First-principles data

rhombohedral Li3In2(01-12) surface in R-3m, Li-terminated, with Li and In beneath and, on the other side, Li-terminated, with In beneath by r²SCAN → mean surface energy 0.69 J/m², mean tensile surface stress averaged over directions 0.2 N/m
tetragonal Zr3AuIn2(001) surface in P4/mmm, Zr-terminated, with Au beneath and, on the other side, In-terminated, with Zr and In beneath by r²SCAN → mean surface energy 1.87 J/m², mean tensile surface stress averaged over directions 1.4 N/m
orthorhombic MgZr2O5(001) surface in Cmcm, MgO-terminated, with O beneath and, on the other side, O-terminated, with ZrO beneath by r²SCAN → mean surface energy 1.11 J/m², filled surface states above valence top 0.14 eV, empty surface states below conduction bottom 0.35 eV, mean tensile surface stress averaged over directions 0.0 N/m
hexagonal Zr3Cu4Si2(10-10) surface in P-62m, terminated by a half layer of Cu, with Si beneath and, on the other side, terminated by a half layer of Cu, with ZrCu2 beneath by r²SCAN → mean surface energy 2.17 J/m², mean tensile surface stress averaged over directions 1.4 N/m
trigonal Cr6C2N(10-10) surface in P-31m, Cr2N-terminated, with Cr2C beneath and, on the other side, Cr2C-terminated, with Cr2C beneath by r²SCAN → mean surface energy 2.51 J/m², mean tensile surface stress averaged over directions 0.4 N/m
orthorhombic Ba4TeSe2S(013) surface in Imma, terminated by a half layer of Ba, with Se3S beneath and, on the other side, terminated by a half layer of Ba, with Te2SeS beneath by r2SCAN+rVV10 → mean surface energy 0.69 J/m², filled surface states above valence top 0.36 eV, mean tensile surface stress averaged over directions 0.0 N/m
hexagonal SrNi2Rh3(10-11) surface in P6/mmm, SrRh2-terminated, with Ni beneath and, on the other side, Ni-terminated, with Rh beneath by r²SCAN → mean surface energy 1.82 J/m², mean tensile surface stress averaged over directions 1.4 N/m
cubic Cd3BeTe4(210) surface in P-43m, terminated by a half layer of Cd, with Te, Cd (out of CdBe) and Te beneath and, on the other side, terminated by Be (out of CdBe), with Te, a half layer of Cd and Te beneath by r2SCAN+rVV10 → mean surface energy 0.46 J/m², mean tensile surface stress averaged over directions 0.1 N/m
hexagonal LaPt5(0001) surface in P6/mmm, terminated by 3 Pt, with LaPt2 beneath and, on the other side, LaPt2-terminated, with 3 Pt beneath by r²SCAN → mean surface energy 1.88 J/m², mean tensile surface stress averaged over directions 2.2 N/m
ZrNi4Sn in F-43m, (110) surface, ending in ZrNi2Sn over 2 Ni and, on the other side, ending in 2 Ni over ZrNi2Sn by r²SCAN → mean surface energy 1.88 J/m², mean tensile surface stress averaged over directions 1.4 N/m
MgTa2S4 in Imm2, (031) surface, ending in S over TaS and, on the other side, ending in S over Ta by r²SCAN → mean surface energy 1.00 J/m², mean tensile surface stress averaged over directions 1.3 N/m
Ti3N in P6322, (11-21) surface, ending in N over 2 Ti and, on the other side, ending in 2 Ti over Ti by r²SCAN → mean surface energy 2.31 J/m², mean tensile surface stress averaged over directions 1.3 N/m
Cu2CdGeSeS3 in Cm, (010) surface, ending in half a plane of CuS over CuS and, on the other side, ending in half a plane of CuS over CdGeSeS by r²SCAN → mean surface energy 0.58 J/m², mean tensile surface stress averaged over directions 0.2 N/m
rhombohedral Hf3TiN4(10-11) surface in R-3m, N-terminated, with N, Hf and Hf beneath and, on the other side, N-terminated, with Hf and Ti beneath by r²SCAN → mean surface energy 2.45 J/m², mean tensile surface stress averaged over directions 0.3 N/m
AgPtAsS2 in Cmc21, (001) surface, ending in S over S and AgPt and, on the other side, ending in As over AgPt by r²SCAN → mean surface energy 0.73 J/m², mean tensile surface stress averaged over directions 1.1 N/m
tetragonal Sr2Mn3Bi2O2(001) surface in I4/mmm, Bi-terminated, with 2 Mn beneath and, on the other side, Sr-terminated, with MnO2 beneath by r²SCAN → mean surface energy 0.95 J/m², mean tensile surface stress averaged over directions 2.1 N/m
DyPd2Si2 in I4/mmm, (001) surface, ending in half a plane of Si over Dy and, on the other side, ending in half a plane of Si over 2 Pd by r²SCAN → mean surface energy 1.65 J/m², mean tensile surface stress averaged over directions 1.3 N/m
Ni4PdAlP in P4/mmm, (001) surface, ending in PdAl over 2 Ni and, on the other side, ending in 2 Ni over P by r²SCAN → mean surface energy 2.00 J/m², mean tensile surface stress averaged over directions 2.3 N/m
tetragonal Sc4HfAg3(100) surface in P4/mmm, terminated by 4 Sc, with HfAg3 beneath and, on the other side, HfAg3-terminated, with 4 Sc beneath by r²SCAN → mean surface energy 1.43 J/m², mean tensile surface stress averaged over directions 1.4 N/m
orthorhombic MgRuO4(001) surface in Pnc2, terminated by 2 O, with Mg beneath and, on the other side, terminated by 2 O, with Ru beneath by r²SCAN → mean surface energy 0.98 J/m², mean tensile surface stress averaged over directions -0.4 N/m
Cu2MgSnTe4 in I-4, (110) surface, ending in Te over CuMg and, on the other side, ending in Te over CuSn by r2SCAN+rVV10 → mean surface energy 0.53 J/m², mean tensile surface stress averaged over directions 0.4 N/m
Sc4SeS3 in Cmmm, (010) surface, ending in Sc over 2 S and, on the other side, ending in Sc2SeS over Sc by r²SCAN → mean surface energy 0.61 J/m², mean tensile surface stress averaged over directions 2.1 N/m
orthorhombic Y6RuRh5(021) surface in Cmmm, Rh-terminated, with Y, Rh, Y and Ru beneath and, on the other side, Y-terminated, with Rh, Y, Rh, Y, Rh, Y and Ru beneath by r²SCAN → mean surface energy 1.60 J/m², mean tensile surface stress averaged over directions 1.6 N/m
orthorhombic Cu2CdSnTe2Se2(111) surface in Fmm2, terminated by a half layer of Se, with Cu beneath and, on the other side, terminated by a half layer of Se, with Cd beneath by r2SCAN+rVV10 → mean surface energy 0.59 J/m², mean tensile surface stress averaged over directions 0.4 N/m